First-principles data

Q: What does r²SCAN+rVV10 give for non-polar orthorhombic (Pbcn) HfO2 with Ga on 9.38% of the cation sites and V on 9.38% of the cation sites (stress-free, one quasi-random Hf26Ga3V3O64 cell)?
A: The CN_eff(Ga) is 5.4, the average bond distance of Ga to its bonded neighbors is 1.984 Å, the CN_eff(Hf) is 5.7, the average bond distance of Hf to its bonded neighbors is 2.071 Å, the CN_eff(V) is 4.7 and the average bond distance of V to its bonded neighbors is 1.832 Å.

Q: What does r²SCAN+rVV10 give for zinc blende GaN with Mg on 18.8% of the cation sites and compensating vacancies on 6.25% of the N sites (stress-free, one quasi-random Ga39Mg9N45 cell)?
A: The CN_eff(Ga) is 3.8, the average bond distance of Ga to its bonded neighbors is 1.939 Å, the CN_eff(Mg) is 3.3, the average bond distance of Mg to its bonded neighbors is 2.006 Å, the CN_eff(N) is 3.9 and the average bond distance of N to its bonded neighbors is 1.949 Å.

Q: What does r²SCAN+rVV10 give for antipolar Pbca-ZrO$_2$ with 12.5% of the host cations replaced by gallium and 3.12% of the oxygen sites left vacant to compensate (epitaxially strained to the (001) plane of the polar phase at +2% biaxial strain, in its own lowest-energy orientation, single Zr$_{28}$Ga$_4$O$_{62}$ SQS)?
A: The CN_eff(Ga) is 5.4, the average bond distance of Ga to its bonded neighbors is 2.023 Å, the CN_eff(Zr) is 6.5, the average bond distance of Zr to its bonded neighbors is 2.152 Å, the CN_eff(O) is 3.3 and the average bond distance of O to its bonded neighbors is 2.134 Å.

Task: estimate the r²SCAN+rVV10 result for zb-GaN:Li,Hf with Li on 12.5% and Hf on 25% of cation sites (stress-free, Ga$_{30}$Hf$_{12}$Li$_6$N$_{48}$ SQS supercell, one configuration).
Answer: CN_eff(Ga) 3.8, average bond distance of Ga to its bonded neighbors 1.952 Å, CN_eff(Li) 3.7, average bond distance of Li to its bonded neighbors 2.054 Å, CN_eff(Hf) 3.9 and average bond distance of Hf to its bonded neighbors 2.040 Å

Q: What does r²SCAN+rVV10 give for tetragonal (P42/nmc) Hf$_{0.25}$Zr$_{0.75}$O$_2$:Ga with Ga at a cation-site fraction of 12.5% and compensating V_O at an O-site fraction of 3.12% (stress-free, Zr$_{21}$Hf$_7$Ga$_4$O$_{62}$ SQS supercell, one configuration) (remark: the tetragonal cell is distorted, and is tetragonal only on average)?
A: The CN_eff(Ga) is 4.3, the average bond distance of Ga to its bonded neighbors is 1.895 Å, the CN_eff(Zr) is 6.6, the average bond distance of Zr to its bonded neighbors is 2.145 Å, the CN_eff(Hf) is 6.7 and the average bond distance of Hf to its bonded neighbors is 2.134 Å.